DFT results

Formula; System; Functional; e²qQ/h of ²⁷Al [MHz]; Voronoi spin population of the atom [electrons]
wurtzite AlN; Re_Al center, charge -1, spin 5/2, about C3v symmetry, nucleus: Al with 4 N at 1.89 Å, 5.14 Å from the atom with the most spin; PBEsol on HSE06 geometries; 0.72; 0.005